DFT results

amorphous In-Ga-Zn-O (In:Ga:Zn = 3:1:2), Zn atom (neighbours O at 1.95, 2.02 and 2.03 Å; H at 1.75 Å; nearest metal In at 2.93 Å; 1.74 Å from the defect) at an O vacancy holding one H (charge -1; as H on metal; the missing O was bonded to 1 In and 3 Zn; nearest metals Zn at 1.7 Å, Zn at 1.9 Å, In at 2.0 Å, Zn at 2.1 Å and Zn at 3.3 Å) by LAK on r2SCAN geometries (remark: such values missed their lab check; a learned potential made the glass; it may ionize in a larger cell; metals trap two of the electrons, and in HSE06 such forms are almost never as stable as charge +1) -> C_Q(⁶⁷Zn) -15.5 MHz, η_Q 0.85
aqueous cleavage of the Ge-Ge bond of GeH2-Ge on an edge of a ten-atom cage cut from germanium and capped with H, as on a (100) face (a cluster model of germanium) by HF2⁻, direct reaction in 1 M etchant without forming an adduct, 3 extra explicit solvent waters by LC-ωPBE-D3(BJ)/SMD//B3LYP-D4 (remark: this method missed its lab check) -> G_rel of the reactant complex (RC) at 25 °C, with the infinitely separated reactants set to zero 23.7 kJ mol⁻¹, ΔG(separated reactants → intermediate) at 25 °C, with the bond cleaved and a new substituent on the central atom 156.6 kJ mol⁻¹, G_rel of the 2nd TS (H transfer, 25 °C, reference: reactants at infinite separation) 152.0 kJ mol⁻¹, Gibbs free energy of the product complex relative to the separated reactants at 25 °C 48.3 kJ mol⁻¹
XeF2/hydroxylated wz-ZnO(0001) with a bridging OH coverage of 5.6 nm⁻², molecularly adsorbed at 0.92 per nm² by r2SCAN+rVV10 (remark: the slab has an unscreened polarization field; at best metastable, as a reacted form is lower in r2SCAN+rVV10) -> Q_Bader(adsorbate), net -0.04 e, adsorption-induced vacuum level shift 0.09 eV
β-gallium oxide, carbon substitutional on oxygen adjacent to a zinc substitutional on gallium, charge +3, on the O site with 3 Ga at 1.84 to 1.94 Å and the Ga site with 4 O at 1.84 to 1.87 Å, atom: O with 1 C at 1.29 Å and 1 Ga at 2.12 Å, 1.3 Å from the defect by PBEsol ΔSCF on r2SCAN geometries (remark: such values missed their lab check) -> O 1s BE shift referenced to the same crystallographic site in the pristine host 2.52 eV, O 1s core-level binding energy shift relative to the average over O sites in the perfect crystal 2.63 eV